Simulation summary

Within v2-sregTM, Nb substituting for V in MgV2O4 (I41/amd) (1 in 8) is found to have an electronic density of states near the Fermi level (within about 0.4 eV) of 0.332 states/eV per atom, an electron spin polarization in an energy window around EF of 13.82 %, a M_tot per cell of 2.124 Bohr magnetons and a largest atomic spin magnetic moment of 2.108 Bohr magnetons.

Within PBEsol, Au3In2Bi (Cmcm) is found to have an electronic density of states near the Fermi level (within about 0.4 eV) of 0.385 states/eV per atom.

Hf replacing Nb (site 3 of 4) in Ta2Nb4As3P3 (No. 1) (1-in-16 replacement) was studied in HISS, where its electronic density of states near the Fermi level (within about 0.4 eV) equals 0.161 states/eV per atom.

Within HSE06, Al replacing Sn (site 2 of 3) in Sn3SbBi3 (No. 2) (Al doping level: 8.33%) is found to have an electronic density of states near the Fermi level (within about 0.4 eV) of 0.436 states/eV per atom.